baddeleyite-type hafnium oxide, Sr dopant on a Hf site, net spin 2 μB at charge +2 and 1 μB at charge +1, in a metastable form at charge +1 by r²SCAN + one-dimensional multiphonon theory with HSE06 coupling (remark: one charge would lose its carrier to a band; the host also self-traps holes; from an extrapolated curve; such values missed their lab check badly, and real capture can be far faster) → direct non-radiative multiphonon capture cross-section for holes at 300 K, defect initially in charge state +1 1e-21 cm²
wurtzite gallium nitride, vacancy–Mn defect pair (Va_{Ga}–Mn_{Ga}), net spin 2 μB at charge -1 and 3 μB at charge -2 by HSE06 + one-dimensional multiphonon theory (remark: the spin is unsure; may be a broken-symmetry spin state; the carrier changes its orbital on the way; from an extrapolated curve; other routes probably dominate; depends on where the coupling is taken; such values missed their lab check badly, and real capture can be far faster) → direct non-radiative multiphonon capture cross-section for holes at 300 K, defect initially in charge state -2 1.7e-19 cm², direct non-radiative multiphonon capture cross-section for holes at 150 K, defect initially in charge state -2 7.3e-20 cm², direct non-radiative multiphonon capture cross-section for holes at 450 K, defect initially in charge state -2 7.3e-19 cm², direct multiphonon hole capture coefficient at 300 K for the defect in charge state -2 1.8e-12 cm³/s, thermal activation energy of σ_p near 300 K, hole capture by the defect in charge state -2 0.07 eV